Calculated properties

Calculations on interstitial O in a stack of monoclinic HfO2(010) between W(110) electrodes with 5.6 more O per nm² (at a depth of 3.5 Å into the electrode from interface 1, 9.4×10¹³ cm⁻²) with r2SCAN (remark: one site in one model; includes a wider rearrangement of the stack; not checked against measurements) yield a formation energy at the Fermi energy of the electrode, using the O2 molecule as the chemical potential reference of 0.17 eV. Calculations on an O vacancy in a stack of orthorhombic Hf0.5Zr0.5O2 between W(001) electrodes (interface #1, 2.0 Å from the electrode's outermost atomic layer, first shell of 2 Hf and 1 W, 7.5×10¹³/cm²) with LAK (remark: one site in one model; not checked against measurements) yield a formation energy at the Fermi energy of the electrode, using the O2 molecule as the chemical potential reference of 5.70 eV, an oxygen scavenging energy of this site, with the O ending as an interstitial in the electrode interior (negative = favorable) of 5.70 eV and a ΔE(O: this site → nearer interface), negative if favorable of 0.94 eV. Calculations on the O site occupied by F in a stack of amorphous SiO2 between two Ru(0001) contacts with an extra 1.1 O per nm² (in amorphous SiO2, 7.2 Å from the outermost electrode layer at interface 1, site with 2 Si nearest neighbours, areal density 10.5×10¹³ cm⁻²) with HSE06 (remark: one site in one model; includes a false magnetism of the electrode; far spins add noise; not checked against measurements) yield a ΔEf at the gate-electrode Fermi level, F2 and O2 molecules as references of 1.92 eV. With HSE06, we obtain for the Al_Zr substitutional defect in the TiN(001)/m-ZrO2(010)/TiN(001) heterostructure (interface #1, 2.4 Å from the electrode's outermost atomic layer, first shell of 1 N and 6 O, 9.2×10¹³/cm²) (remark: one site in one model; a hybrid's energy for a metal is a doubtful reference; not checked against measurements) a ΔHf at the electrode Fermi level vs. fcc Al and hcp Zr of 2.38 eV.